{"formula": "HfMoS4", "case": "freestanding sheet, +0.75% biaxial strain in its plane", "xc": "DFT-PBEsol", "WF [eV]": 6.21}
{"formula": "NbSe2", "case": "freestanding sheet", "xc": "DFT (LDA)", "WF [eV]": 5.76}
{"formula": "TaTe2", "case": "freestanding sheet", "xc": "DFT-PBEsol", "WF [eV]": 4.51}
{"formula": "BiTaO2Se2", "case": "freestanding sheet", "xc": "DFT-PBE", "remark": "doubtful", "WF [eV]": 5.57}
{"formula": "Hf3TaSe8", "case": "freestanding sheet", "xc": "PW91", "WF [eV]": 5.01}
{"formula": "ZrSnTe4", "case": "sheet", "xc": "WC", "WF [eV]": 5.27}
{"formula": "TaSe2", "case": "freestanding sheet, +3% uniaxial strain along a shortest lattice vector, other dimensions held", "xc": "DFT-r2SCAN", "WF [eV]": 5.55}
{"formula": "TaNbS2Se2", "case": "freestanding sheet, -2% uniaxial strain along a shortest lattice vector", "xc": "DFT-PBE", "WF [eV]": 4.97}
{"formula": "FeBr2", "case": "freestanding sheet", "xc": "DFT-PBEsol", "WF [eV]": 5.12}
{"formula": "HfTiSe2Te2", "case": "sheet", "xc": "DFT-r2SCAN", "remark": "doubtful", "WF [eV]": 5.06}
{"formula": "WTiTe4", "case": "freestanding sheet", "xc": "DFT-PBE", "WF [eV]": 5.00}
{"formula": "NbMoS3Se", "case": "freestanding sheet", "xc": "DFT-PBEsol", "remark": "doubtful", "WF [eV]": 5.95}
{"formula": "GeSSe", "case": "sheet, -2% biaxial strain in its plane", "xc": "DFT-PBEsol", "remark": "doubtful", "WF [eV]": 5.61}
{"formula": "C", "case": "freestanding sheet, +1.2% biaxial strain in its plane", "xc": "DFT-PBE", "WF [eV]": 4.35}
{"formula": "NbWS2Se2", "case": "sheet, -0.75% biaxial strain in its plane", "xc": "DFT (LDA)", "remark": "doubtful", "WF [eV]": 6.02}
{"formula": "In2Te3", "case": "sheet, +0.75% biaxial strain in its plane", "xc": "DFT-PBE", "WF [eV]": 5.43}
{"formula": "ZrTe2", "case": "freestanding sheet, +1.5% biaxial strain in its plane", "xc": "DFT-r2SCAN", "remark": "doubtful", "WF [eV]": 4.94}
{"formula": "VOCl", "case": "sheet, +1% biaxial strain in its plane", "xc": "vdW-DF-C09", "WF [eV]": 5.36}
{"formula": "TiTaS2Te2", "case": "freestanding sheet", "xc": "PBEsol+SOC", "WF [eV]": 4.73}
{"formula": "VSe2", "case": "freestanding sheet", "xc": "DFT-r2SCAN", "WF [eV]": 5.34}
{"formula": "WMo3SeTe7", "case": "freestanding sheet", "xc": "rev-vdW-DF2", "remark": "doubtful", "WF [eV]": 4.54}
{"formula": "SnSSe", "case": "freestanding sheet, on the lattice of WSSe", "xc": "DFT-PBE", "remark": "doubtful", "WF [eV]": 5.66}
{"formula": "TiSnS2Se2", "case": "freestanding sheet", "xc": "DFT (LDA)", "remark": "doubtful", "WF [eV]": 6.05}
{"formula": "TaMoS4", "case": "freestanding sheet", "xc": "DFT (LDA)", "WF [eV]": 6.24}